BaSr₄Zn (P4/mmm, #123), (110) slab, 8.5 Å thin film by DFT (LDA) (remark: doubtful) => density of states N(E) averaged over approximately E_F ± 0.2 eV 0.997 states/eV per atom
Ni₆BSn₂ (Fm-3m, #225), (111) slab, 4.3 Å thin film by r2SCAN+rVV10 (remark: doubtful) => density of states N(E) averaged over approximately E_F ± 0.2 eV 0.722 states/eV per atom
YMn₂Si₂ (I4/mmm, #139), (100) slab, 7.7 Å thin film by vdW-DF-C09 => density of states N(E) averaged over approximately E_F ± 0.2 eV 0.666 states/eV per atom, spin polarization near E_F -22.26 %, highest spin moment of any atom 2.774 Bohr magnetons
MgTaGe, (001) film, about 14 Å thick (on the ordered crystal's own axes), with In for the outermost Mg by DFT-HSE06 => density of states N(E) averaged over approximately E_F ± 0.2 eV 0.483 states/eV per atom
TiMnSb (Pnma, #62), (010) slab, 7.6 Å thin film by DFT-PBEsol (remark: doubtful) => density of states N(E) averaged over approximately E_F ± 0.2 eV 0.879 states/eV per atom, spin polarization near E_F -30.23 %, highest spin moment of any atom 3.119 Bohr magnetons
TiMoAl2 (Imm2) by r2SCAN+D3(BJ)-ATM (remark: doubtful: the average over energy may be far from the value at the Fermi level itself, and can even change the other way) => density of states N(E) averaged over approximately E_F ± 0.2 eV 0.653 states/eV per atom
Ti2GaC (R-3m), (11-20) surface, 4.6 Å film by r2SCAN+SOC => density of states N(E) averaged over approximately E_F ± 0.2 eV 0.703 states/eV per atom
Co4Ni (Immm), (010) surface, 3.5 Å film by DFT-HSE06 (remark: doubtful: the cells may be in different spin or electronic states, so their differences needn't come from the stated change) => density of states N(E) averaged over approximately E_F ± 0.2 eV 0.250 states/eV per atom, spin polarization near E_F -9.23 %, highest spin moment of any atom 2.219 Bohr magnetons
MgSc₂Ir (P4/mmm, #123) by HSE03 => density of states N(E) averaged over approximately E_F ± 0.2 eV 0.453 states/eV per atom
Nb₃IrPt₂ (P4/mmm, #123), (110) slab, 6.0 Å thin film by HISS => density of states N(E) averaged over approximately E_F ± 0.2 eV 0.859 states/eV per atom
Pt₂Ag (P-3m1, #164), (0001) slab, 14.0 Å thin film by DFT-HSE06 => density of states N(E) averaged over approximately E_F ± 0.2 eV 0.577 states/eV per atom
BaSr3Zn2 (C2/m), (110) surface, 4.3 Å film by DFT-r2SCAN => density of states N(E) averaged over approximately E_F ± 0.2 eV 1.174 states/eV per atom
NbVSi (Pnma, #62), (001) slab, 11.8 Å thin film by DFT-HSE06 => density of states N(E) averaged over approximately E_F ± 0.2 eV 0.408 states/eV per atom
CaNi2In2 (C2/m), (010) surface, 7.9 Å film by DFT-HSE06 => density of states N(E) averaged over approximately E_F ± 0.2 eV 0.464 states/eV per atom
VCu₂ (P6/mmm, #191) by DFT (LDA) => density of states N(E) averaged over approximately E_F ± 0.2 eV 0.414 states/eV per atom, Fermi velocity averaged over the Fermi surface 3.569 10⁵ m/s
Sr₂Pt₂Al₃ (C2/m, #12) by DFT-PBEsol => density of states N(E) averaged over approximately E_F ± 0.2 eV 0.410 states/eV per atom
ZrCoSi (P4/nmm, #129), (100) slab, 5.6 Å thin film by DFT (LDA) => density of states N(E) averaged over approximately E_F ± 0.2 eV 0.899 states/eV per atom
RhCoCuAl3 (Amm2), (010) surface, 4.1 Å film by DFT-r2SCAN => density of states N(E) averaged over approximately E_F ± 0.2 eV 0.564 states/eV per atom
CaFeNiAs₂, (100)-oriented film, with a thickness of about 8 Å by DFT-PBEsol (remark: not the ground state) => density of states N(E) averaged over approximately E_F ± 0.2 eV 0.790 states/eV per atom, spin polarization near E_F -18.86 %, highest spin moment of any atom 1.498 Bohr magnetons
ordered Ta₀.₂Nb₀.₈Mo (P4/mmm, #123), (110) slab, 6.8 Å thin film by DFT-r2SCAN => density of states N(E) averaged over approximately E_F ± 0.2 eV 1.113 states/eV per atom
VWGe₄ (C2/m, #12), (110) slab, 9.1 Å thin film by DFT-r2SCAN => density of states N(E) averaged over approximately E_F ± 0.2 eV 0.550 states/eV per atom
L12 TiPt₃ (Pm-3m, #221), (311) slab, 5.9 Å thin film by DFT-PBEsol => density of states N(E) averaged over approximately E_F ± 0.2 eV 0.803 states/eV per atom
Ca₃Rh (Pnma, #62), (100) slab, 7.6 Å thin film by DFT (LDA) (remark: doubtful) => density of states N(E) averaged over approximately E_F ± 0.2 eV 0.647 states/eV per atom
BaCa₂Mg₂Sn₂ (R-3m, #166), (10-11) slab, 4.3 Å thin film by mBEEF => density of states N(E) averaged over approximately E_F ± 0.2 eV 0.511 states/eV per atom